First-principles data

Formula  Symmetry  Case  Functional  Remark  Result
(010) YF3 surface  -  top Y atom (originally bonded to 8 F) carrying 3 H (the surface has 3 F fewer), surface unit cell of 1.66 nm²  r2SCAN+rVV10  -  QTAIM charge of the Y atom 2.27 e; sum of the Bader charges of the ligands -1.98 e; outward displacement of the Y atom -0.09 Å; minimum bond length of the Y atom to the surface 2.24 Å; remaining surface coordination of the Y atom, ligands excluded 5
ceria (CeO2)  -  Y_Ce center  DFT (r2SCAN)  -  Q_Bader(Y), q = +2 2.25 e; Q_Bader(Y), q = +1 2.26 e; Q_Bader(Y), q = -1 2.27 e
fluorinated bixbyite Y2O3(111), with 3.1 F per nm²  -  top Y atom (originally bonded to 3 O and 3 F) carrying 2 Cl (the surface has 2 F fewer), 1.94 nm² cell  r2SCAN+rVV10  a state may be metastable  QTAIM charge of the Y atom 2.19 e; sum of the Bader charges of the ligands -1.58 e; outward displacement of the Y atom 0.00 Å; minimum bond length of the Y atom to the surface 2.16 Å; remaining surface coordination of the Y atom, ligands excluded 4
Al7BN8  Cm  Y_B center, ordered alloy  DFT (r2SCAN)  this charge state isn't settled; may be far off, from a poor partition  Q_Bader(Y), q = -2 1.97 e
GaInZnO4  R3m  Y_Zn center  DFT (r2SCAN)  -  Q_Bader(Y), q = +1 2.19 e
zircon (ZrSiO4)  -  Y_Zr center  DFT (r2SCAN)  -  Q_Bader(Y), q = -1 2.30 e
alpha-AlF3  -  Y_Al center  DFT (r2SCAN)  -  Q_Bader(Y), q = 0 2.42 e
orthorhombic Ta3N5  -  Y_Ta center, 4c site, 6-fold coordinated by nitrogen, average site–N distance 2.08 Å  DFT (r2SCAN)  this charge state isn't settled  Q_Bader(Y), q = +4 2.12 e; Q_Bader(Y), q = +3 2.03 e; Q_Bader(Y), q = +2 2.12 e; Q_Bader(Y), q = +1 2.11 e; Q_Bader(Y), q = -2 2.06 e
alpha-quartz GeO2  P3121  Y_Ge center  DFT (r2SCAN)  -  Q_Bader(Y), q = +3 2.28 e; Q_Bader(Y), q = +1 2.27 e; Q_Bader(Y), q = -1 2.25 e
wurtzite CdSe  -  Y_Cd center  r2SCAN+rVV10  -  Q_Bader(Y), q = +1 1.95 e
bixbyite In2O3  Ia-3  Y_In center, Wyckoff 24d, CN = 6 (O), d_avg = 2.19 Å  DFT (r2SCAN)  this charge state isn't settled  Q_Bader(Y), q = +2 2.21 e
zinc blende CdS  F-43m  Y_Cd center  DFT (r2SCAN)  -  Q_Bader(Y), q = +1 2.01 e
α-quartz SiO2  -  Y_Si center  DFT (r2SCAN)  -  Q_Bader(Y), q = +1 2.26 e; Q_Bader(Y), q = -1 2.24 e
t-ZrO2  -  Y_Zr center  DFT (r2SCAN)  this charge state isn't settled  Q_Bader(Y), q = +1 2.26 e
HfO2  P42/nmc  Y_Hf center  DFT (r2SCAN)  this charge state isn't settled  Q_Bader(Y), q = +1 2.26 e